Calculated properties

Task: estimate the DFT-PBEsol result for the (100) facet of orthorhombic Al$_{2}$B$_{2}$Fe$_{3}$ (#65) (7.2 Å slab).
Answer: surface energy per unit area 3.10 J m⁻²

Task: estimate the DFT (r2SCAN) result for Y$_\text{Mo}$ in beta-Ge$_{2}$Mo (#139) (1 of 9 replaced).
Answer: average DOS within approximately ±0.4 eV of the Fermi level 0.276 states/eV per atom